DFT results

At the DFT-PBE level, Hg5PbSe6 (space group #156) shows a formation energy of -0.22 eV atom⁻¹.